- BeAlB6 (Cmce): r²SCAN net magnetization 0.0 μB/atom